formula  space group  case  functional  VBM depth below vacuum [eV]  measured
O2Ti(B)  C2/m, No. 12  (010)-oriented surface, top layer TiO2, then TiO2, from the bulk band edges  r²SCAN  7.60  TiO2 (phase not stated): ionisation energy 7.3 eV